Computed values

At the RPBE//r2SCAN+rVV10 level, the reaction C8H18O3P* → C8H17* + HO3P* at a full inhibitor layer of octylphosphonic acid (bound by OctPO3H2 → PC8H18O3* + ½ H2; 5.4 per nm²) on clean Cu(111) surface (1.48 nm² cell) (remark: r2SCAN+rVV10 missed its lab check on layers' densities and losses; a higher saddle may lie on the way; a surface atom is also pulled from its site; an unconfirmed saddle; other bonds change too) shows an activation energy E_a of 2.45 eV.
At the optB88-vdW//r2SCAN+rVV10 level, MoO2Cl2 adsorbed on a full inhibitor layer of octylphosphonic acid (bound by OctPO3H2 → PC8H18O3* + ½ H2; 5.0 per nm²) on bare TiN(100) (1.78 nm² cell) (remark: not checked against measurements) shows a molecular ΔE_ads (negative for binding) of -0.51 eV.